MgAs2 (space group I4122, tetragonal) by GGA-PBEsol => directionally averaged hole effective mass (harmonic mean) 0.243 m_e, Hill-averaged shear modulus GH 16.35 GPa, polycrystalline Young's modulus (Hill) 43.31 GPa, elastic stiffness constant C11 46.40 GPa, elastic stiffness constant C12 37.32 GPa, elastic stiffness constant C13 31.54 GPa